Computed values

## reaction Mo(CH2CHCH2)Cp(CO)2(g) + 5 NH3(g) → Mo(s) + CH2CCH2(g) + 5 HCN(g) + 2 CO(g) + 8 H2(g)
optB88-vdW//rev-vdW-DF2 results
remark: this method missed its lab check, putting depositions too far uphill
electronic energy change of the reaction, ΔE: 13.17 eV
reaction free energy ΔG(T = 200 °C, pi = 1 bar for each gas): 4.44 eV
reaction free energy ΔG(T = 300 °C, pi = 1 bar for each gas): 3.05 eV
reaction free energy ΔG(T = 400 °C, pi = 1 bar for each gas): 1.64 eV

## reaction RuCp2(g) + 9 O2(g) → Ru(s) + 8 CO2(g) + 2 CO(g) + 5 H2(g)
rev-vdW-DF2 results
remark: this method missed its lab check, putting depositions too far uphill
electronic energy change of the reaction, ΔE: -34.25 eV
reaction free energy ΔG(T = 200 °C, pi = 1 bar for each gas): -37.91 eV
reaction free energy ΔG(T = 300 °C, pi = 1 bar for each gas): -38.53 eV
reaction free energy ΔG(T = 400 °C, pi = 1 bar for each gas): -39.16 eV